Simulation summary

crystal & symmetry & system & functional & result \\
\hline
FeSb₂O₆ & P4₂/mnm, no. 136 & neutral O monovacancy (V_O) (site 1 of 2), relative to the pure elements, supercell of 36 atoms & DFT-PBEsol & formation energy 2.80 eV \\
Sc₂MnFeCGe₂ (0 1 0) surface & Cm, no. 8 & 9.2 Å slab & DFT (LDA) & vacuum work function 4.12 eV \\